Calculations on Sr<sub>2</sub>BaAl (P4mm) (fixed Sr<sub>2</sub>CaAl cell) with PBEsol (remark: without LO-TO splitting) yield a maximum zone-center phonon frequency (no LO-TO splitting) of 200 1/cm.